Computed values

Within HSE06, a neutral hydrogen vacancy defect in LaOH (space group R-3m) (24 atoms per supercell) is found to have a calculated widest band gap in the vicinity of the Fermi level of 2.616 eV, a calculated E_LUMO − E_HOMO of 1.189 eV, a total magnetic moment per cell of 1 μB and a highest spin moment of any atom of 0.043 μB.
Within PET-OMAD-S (machine-learned potential), the Pt2Pd5(001) surface (space group C2/m) (film 18.2 angstroms in thickness) is found to have a surface formation energy of 1.9 J/m^2.